Within PBEsol+D3, the (100) ordered GaP0.5As0.5 surface in P-4m2 (13.7-Å-thick slab) (remark: doubtful: it includes the strain energy of another functional's geometry) is found to have an E_surf of 1.0 J/m2.

The (100) surface of Hg5STe4 in Imm2 (9.1 Å film) was studied in PET-OMAD-S (machine-learned potential), where its E_surf equals 0.1 J/m2.

Within SevenNet-l3i5 (machine-learned potential), the (111) fluorite-type titanium(II) hydride surface (17.9-Å-thick slab) is found to have an E_surf of 0.8 J/m2.

the (001) intermetallic AgAl3 surface in P2/c (12.1-Å-thick slab) was studied in r²SCAN, where its E_surf equals 0.8 J/m2.

The (11-20) surface plane of cesium hexafluorostannate(IV) in P-3m1 (9.4-Å-thick slab) was studied in PET-MAD-S 1.6 (machine-learned potential), where its E_surf equals 0.4 J/m2.

the (11-20) ordered Mg0.5Zn0.5Se surface in R3m (8.2-Å-thick slab) was studied in PBEsol+D3, where its E_surf equals 0.7 J/m2.

The (010) surface plane of vanadium cobalt nickel silicide VCo2NiSi2 in P21/m (5.3-Å-thick slab) was studied in GGA-PBE (remark: doubtful: it includes the strain energy of another functional's geometry), where its E_surf equals 2.5 J/m2.

Within LAK, the (11-20) InGaAsSb surface in R3m (8.8-Å-thick slab) (remark: doubtful: it includes the strain energy of another functional's geometry) is found to have an E_surf of 0.5 J/m2.

Within PET-OMat-S (machine-learned potential), the (10-11) 3R-calcium disilicide surface in R-3m (9.7-Å-thick slab) is found to have an E_surf of 0.9 J/m2.

the (001) cubic zirconium(III) nitride surface (9.2-Å-thick slab) was studied in PET-OMat-S (machine-learned potential), where its E_surf equals 1.2 J/m2.

the (010) In3PSb2 surface in Imm2 (13.4-Å-thick slab) was studied in PET-OMat-S (machine-learned potential), where its E_surf equals 0.3 J/m2.

the (11-20) ordered ZnS0.6Se0.4 surface in R3m (7.7-Å-thick slab) was studied in GGA-PBEsol, where its E_surf equals 0.4 J/m2.

Within MEAM (force field), the (110) surface of MnCoNi2 in Pmmm (7.9 Å film) (remark: not the ground state) is found to have an E_surf of 1.6 J/m2.

the (100) monoclinic cobalt monogermanide surface in C2/m (5.6-Å-thick slab) was studied in MACE-MPA-0 (machine-learned potential), where its E_surf equals 1.7 J/m2.

Within PET-OMat-S (machine-learned potential), the (10-11) dimolybdenum nitride surface in R-3m (7.3-Å-thick slab) is found to have an E_surf of 2.1 J/m2.

The (110) surface plane of hafnon (hafnium(IV) silicate) (4.6-Å-thick slab) was studied in PET-OMat-S (machine-learned potential), where its E_surf equals 1.2 J/m2.

Within GGA-PBE, the (001) C49 hafnium digermanide surface (3.7-Å-thick slab) (remark: doubtful: it includes the strain energy of another functional's geometry) is found to have an E_surf of 1.2 J/m2.

the (110) rock-salt manganous oxide surface (4.7-Å-thick slab) was studied in PET-OMat-S (machine-learned potential) (remark: not the ground state), where its E_surf equals 1.5 J/m2.

Within PET-OMAD-S (machine-learned potential), the (11-20) surface of Ga5As2Sb3 in R3m (8.5 Å film) is found to have an E_surf of 0.5 J/m2.

Within PBE+D3, the (001) BaSeS3 surface in P21/m (13.6-Å-thick slab) (remark: doubtful: it includes the strain energy of another functional's geometry) is found to have an E_surf of 0.3 J/m2.

The (010) surface plane of zirconium titanium niobium nitride ZrTiNb2N4 in C2/m (7.8-Å-thick slab) was studied in rev-vdW-DF2 (remark: doubtful: it includes the strain energy of another functional's geometry), where its E_surf equals 2.9 J/m2.

Within EAM (force field), the (110) intermetallic Co2Cu2Al surface in Imm2 (8.3-Å-thick slab) is found to have an E_surf of 1.5 J/m2.

Within PET-OMat-S (machine-learned potential), the (11-20) Al4P2AsSb surface in R3m (6.1-Å-thick slab) is found to have an E_surf of 0.7 J/m2.

The (0001) surface plane of hafnium antimonide Hf3Sb in P63/mmc (5.2-Å-thick slab) was studied in GGA-PBE, where its E_surf equals 1.2 J/m2.